At the DFT-r2SCAN level, orthorhombic Sc2Mn3Co (space group Cmcm, orthorhombic) shows a B0 of 85 GPa.
According to DFT-r2SCAN, orthorhombic Zr11Ir4Zn9 (space group Cmmm, orthorhombic) has a ΔEf of -0.53 eV atom⁻¹.